MnS₂ [Pnnm], (100)-oriented surface, terminated by S over Mn
functional: r2SCAN meta-GGA
outward relaxation of surface S atoms relative to the slab center: -0.14 Å

CoTiP [Pnma], (001)-oriented surface, terminated by Co over P
functional: r2SCAN meta-GGA
outward relaxation of surface Co atoms relative to the slab center: -0.23 Å